Computed values

rhombohedral Tb7IrBr12 (space group R-3) | r2SCAN+rVV10 | main component V_zz of the EFG tensor at Ir -0.74 ×10²¹ V/m² | η of the EFG at Ir 0.00 | magnitude of the Ir quadrupole coupling constant 14.6 MHz | position of the highest-frequency peak in the iridium NQR spectrum 7.30 MHz
orthorhombic Sc2FeIrGa4 (space group Amm2) | DFT (r2SCAN) | main component V_zz of the EFG tensor at Ir 15.0 ×10²¹ V/m² | η of the EFG at Ir 0.03 | magnitude of the Ir quadrupole coupling constant 297 MHz | position of the highest-frequency peak in the iridium NQR spectrum 148 MHz
rhombohedral Sr3Pt2 (space group R-3) | DFT (r2SCAN) | main component V_zz of the EFG tensor at Pt -16.4 ×10²¹ V/m² | η of the EFG at Pt 0.16
rhombohedral Sc4Ni2PtCu (space group R-3m) | DFT (r2SCAN) | main component V_zz of the EFG tensor at Pt -2.17 ×10²¹ V/m² | η of the EFG at Pt 0.00
tetragonal KBaOsO4 (space group I4mm) | DFT (r2SCAN) | main component V_zz of the EFG tensor at Os -30.5 ×10²¹ V/m² | η of the EFG at Os 0.00 | magnitude of the Os quadrupole coupling constant 633 MHz | position of the highest-frequency peak in the osmium NQR spectrum 317 MHz
Bi2PtIrO8 (space group P2/m) | DFT (r2SCAN) | main component V_zz of the EFG tensor at Ir 12.6 ×10²¹ V/m² | η of the EFG at Ir 0.20
triclinic Na2YHgF8 (space group P-1) | DFT (r2SCAN) | main component V_zz of the EFG tensor at Hg -9.96 ×10²¹ V/m² | η of the EFG at Hg 0.10 | magnitude of the Hg quadrupole coupling constant 93.2 MHz | position of the highest-frequency peak in the mercury NQR spectrum 46.7 MHz
monoclinic La2Y3N4 (space group C2/m) | DFT (r2SCAN) | main component V_zz of the EFG tensor at La -12.1 ×10²¹ V/m² | η of the EFG at La 0.23 | position of the highest-frequency peak in the lanthanum NQR spectrum 12.8 MHz
monoclinic C5H3Br2Cl2HgN (space group P21/c) | r2SCAN+rVV10 | main component V_zz of the EFG tensor at Hg -39.6 ×10²¹ V/m² | η of the EFG at Hg 0.45 | magnitude of the Hg quadrupole coupling constant 370 MHz | position of the highest-frequency peak in the mercury NQR spectrum 191 MHz
Cr2Co3Ir3 (space group P-6m2) | DFT (r2SCAN) | main component V_zz of the EFG tensor at Ir -10.8 ×10²¹ V/m² | η of the EFG at Ir 0.07
AgAuSe (space group Cc) | r2SCAN+rVV10 | main component V_zz of the EFG tensor at Au -41.3 ×10²¹ V/m² | η of the EFG at Au 0.14 | magnitude of the Au quadrupole coupling constant 546 MHz | position of the highest-frequency peak in the gold NQR spectrum 274 MHz
orthorhombic SrPtZn2Sn (space group Imm2) | DFT (r2SCAN) | main component V_zz of the EFG tensor at Pt 11.6 ×10²¹ V/m² | η of the EFG at Pt 0.16
orthorhombic Nb12PtSn3 (space group Pmmm) | DFT (r2SCAN) | main component V_zz of the EFG tensor at Pt -3.67 ×10²¹ V/m² | η of the EFG at Pt 0.69
trigonal Pt2Ga2Al (space group P-3m1) | DFT (r2SCAN) | main component V_zz of the EFG tensor at Pt -1.12 ×10²¹ V/m² | η of the EFG at Pt 0.00
trigonal CsCeHgBr6 (space group P312) | r2SCAN+rVV10 | main component V_zz of the EFG tensor at Hg -2.60 ×10²¹ V/m² | η of the EFG at Hg 0.00
tetragonal ScHfIrAu (space group P4mm) | DFT (r2SCAN) | main component V_zz of the EFG tensor at Au 1.41 ×10²¹ V/m² | η of the EFG at Au 0.00 | magnitude of the Au quadrupole coupling constant 18.7 MHz | position of the highest-frequency peak in the gold NQR spectrum 9.35 MHz